First-principles data

Task: estimate the DFT-HSE06 result for CuRhS2 [#164].
Answer: a 3.551 Å, cell parameter along the c axis 5.563 Å, density 6.301 g/cm³, avg. NN distance r_NN 2.437 Å and Cu–neighbour distance averaged over the 8 closest atoms 2.622 Å